Simulation summary

BaLaPt2Zn2 (P-3m1) | r2SCAN meta-GGA | interband part of Im ε(ω) at a photon energy of 0.5 eV 36 | interband part of Im ε(ω) at a photon energy of 0.75 eV 26 | interband part of Im ε(ω) at a photon energy of 1 eV 27 | interband part of Im ε(ω) at a photon energy of 1.25 eV 27 | interband part of Im ε(ω) at a photon energy of 1.5 eV 26 | interband part of Im ε(ω) at a photon energy of 2 eV 12
ScZrRhZn (F-43m) | r2SCAN meta-GGA | interband part of Im ε(ω) at a photon energy of 0.5 eV 65 | interband part of Im ε(ω) at a photon energy of 0.75 eV 52 | interband part of Im ε(ω) at a photon energy of 1 eV 52 | interband part of Im ε(ω) at a photon energy of 1.25 eV 25 | interband part of Im ε(ω) at a photon energy of 1.5 eV 15 | interband part of Im ε(ω) at a photon energy of 2 eV 8.4
Ca2Ru2Zn (Immm) | r2SCAN meta-GGA | interband part of Im ε(ω) at a photon energy of 0.5 eV 6.9 | interband part of Im ε(ω) at a photon energy of 0.75 eV 23 | interband part of Im ε(ω) at a photon energy of 1 eV 19 | interband part of Im ε(ω) at a photon energy of 1.25 eV 15 | interband part of Im ε(ω) at a photon energy of 1.5 eV 15 | interband part of Im ε(ω) at a photon energy of 2 eV 19
Pb2MgReO6 (Fm-3m) | r2SCAN meta-GGA | interband part of Im ε(ω) at a photon energy of 0.5 eV 0.41 | interband part of Im ε(ω) at a photon energy of 0.75 eV 0.00 | interband part of Im ε(ω) at a photon energy of 1 eV 0.00 | interband part of Im ε(ω) at a photon energy of 1.25 eV 0.00 | interband part of Im ε(ω) at a photon energy of 1.5 eV 0.00 | interband part of Im ε(ω) at a photon energy of 2 eV 0.04